When titanium at a Σ5 coincidence-site-lattice symmetric tilt boundary in fcc Al, (310) plane and [001] tilt axis (substitutional (Al replaced), solute loading 0.99 atoms per nm²) is calculated with r2SCAN (remark: the solute's site lies off the boundary plane), the shortest titanium-aluminum distance is 2.73 angstrom and the increase in normal expansion over the pure, solute-free grain boundary is 0.01 angstrom.